First-principles data

## perovskite SrZrO<sub>3</sub> with 1 Y and 1 Nb both substituting for Zr per 8 formula units, most favorable arrangement found, cell and ions relaxed, space group P-1, referred to pseudo-cubic axes a ≤ b ≤ c
PBEsol on r2SCAN+rVV10 geometries results
remark: not checked against measurements
a-axis Born effective charge averaged over the Nb atoms: 7.27 e
average Born effective charge of Nb along the b axis: 7.21 e
site-averaged BEC of Nb along c: 6.74 e
a-axis Born effective charge averaged over the Y atoms: 4.41 e
average Born effective charge of Y along the b axis: 4.48 e
site-averaged BEC of Y along c: 4.57 e